Simulation summary

Calculations on SnSi₃ (P-4m2) with GW (G0W0@PBE) yield a calculated electronic band gap of 0.69 eV.
With DFT-PBE, we obtain for LaYO3 (P3m1) (+3% biaxial strain in the (0001) plane) a calculated electronic band gap of 3.87 eV.